Within rev-vdW-DF2//r²SCAN+rVV10, the etch step (*O)Si(CH3)3 + HF(g) → *OH + SiF(CH3)3(g) (HF breaking the last Si-O back bond) on silylated alpha-cristobalite SiO2 (101) surface, 2.4 O-SiMe3 and 2.4 OH per square nanometer (surface unit cell of 1.63 nm²) (remark: r2SCAN+rVV10 missed its lab check on barriers) is found to have an intrinsic barrier from the adsorbed state of 1.27 eV, an energy of the transition state relative to the isolated reactants of 0.73 eV and a reverse barrier from the adsorbed products of 1.71 eV.

Within transition-state theory on rev-vdW-DF2//r²SCAN+rVV10, MoCl5 adsorbed on a full inhibitor layer of N,N-dimethylaniline (bound by PhNMe2 → C8H10N* + ½ H2; 2.0 per nm²) on clean W(110) (1.48 nm² slab cell, gas phase at 10 Pa) (remark: not checked against measurements; the adsorbed precursor is ionized, so this holds only at about one per cell; with estimated vibrations) is found to have a log10(equilibrium coverage) of the molecularly adsorbed species at 400 °C, as a fraction of sites and with reactions neglected of 0.0.